Computed values

zinc-blende GaP (F-43m), Zn on Ga's site, charge -1 by r2SCAN meta-GGA → P Bader charge averaged over 4 atoms located 2.3 Å from the center of the defect -0.80 e, Ga Bader charge averaged over 11 atoms located 3.8 Å from the center of the defect 0.80 e
zinc-blende indium phosphide, complex formed by H at an interstitial site and N on the P site, charge +1, atom: P with 4 In at 2.49 to 2.60 Å, 3.8 Å from the defect by r2SCAN meta-GGA → P Bader charge q (ground state) -0.81 e, Bader charge difference Δq of P (defective minus pristine crystal) 0.01 e